* Pt2NiCu5 in Pmmm, neutral vacancy on the copper sublattice (site 4 of 4), 32-atom simulation cell: PBEsol DOS near EF (about ±0.4 eV) 0.957 states/eV per atom
* Ta2Pt9In in P4/mmm, neutral vacancy on the platinum sublattice (site 2 of 4), 24-atom simulation cell: r2SCAN average displacement of first-nearest-neighbor atoms away from the defect site -0.049 Å, largest atomic shift in the host crystal 0.081 Å
* Pd3Te2 in Cmcm: r2SCAN E_form -0.34 eV per atom
* Zr3Pt4Si4 in Immm: r2SCAN DOS near EF (about ±0.4 eV) 0.302 states/eV per atom, Voigt–Reuss–Hill shear modulus 97.79 GPa, Hill-averaged Young's modulus 251.9 GPa, Hill-averaged Poisson ratio 0.288, longitudinal acoustic velocity (polycrystalline average) 5.503 km/s, polycrystalline shear wave velocity 3.004 km/s
* Ba3ScZr2O9 in P-3m1, calcium-for-barium substitution (site 2 of 2), substitution level 1/6: r2SCAN substitution energy 0.75 eV
* Cr2GaC MAX phase in P63/mmc, Pb substituting for Ga, 1 in 8: PBEsol (remark: doubtful: the cells may be in different spin or electronic states, so their differences needn't come from the stated change) substitution energy 2.04 eV
* Na2GeSe3 in P21/c: r2SCAN E_form -0.90 eV per atom
* (11-20) Ce2N2Se surface in P-3m1, 3.9 Å slab: r2SCAN E_surf 0.97 J/m^2